Crystal  Space group  System  Method  Result
ZnAuHf4C2  P-6m2, no. 187  (11-20) slab, thickness t = 4.9 Å  HSE  average DOS within approximately ±0.2 eV of the Fermi level 0.609 states/eV per atom
PtScMg  -  slab cut parallel to the (001) plane, approximately 8 Å thick, indexed in the unit cell of the ordered structure  MVS  average DOS within approximately ±0.2 eV of the Fermi level 0.558 states/eV per atom
Co3Rh2Ru2  R3m, no. 160  -  vdW-DF2  average DOS within approximately ±0.2 eV of the Fermi level 1.331 states/eV per atom; DOS spin polarization near EF -24.37 %; largest local spin magnetic moment μ_spin 1.725 μB
Bi2CuTi4  I4/mcm, no. 140  (101) slab, thickness t = 4.4 Å  GGA-PBEsol  average DOS within approximately ±0.2 eV of the Fermi level 1.533 states/eV per atom